Computed values

Within r2SCAN meta-GGA, an In vacancy with added H near the interface of amorphous HfO2 on amorphous In2O3 (0.8 Å into the amorphous In2O3 from interface 1) (remark: one site in one model; one charge is only metastable; the glass itself may hold the carrier; includes a wider rearrangement of the stack; involves a charge at which the stack's own anions bond to each other; the same calculation in HSE06 missed its lab check) is found to have a thermodynamic transition level ε(+3/+2) relative to the valence band maximum of amorphous In₂O₃ of -0.04 eV.